1. lanthanum yttrium oxide (space group P2₁/m): PW91 mean electron effective mass 1.19 m_e
2. LuLaSi₂O₇ (space group C2), +4.5% shear strain between [100] and [010]: PBE mean electron effective mass 0.55 m_e
3. WCd₂ZnN₄ (space group Pc), +1.5% biaxial strain in the (001) plane: WC mean electron effective mass 0.74 m_e
4. LaHfNO2 (space group Pmma), at 6 GPa: revTPSS mean electron effective mass 0.48 m_e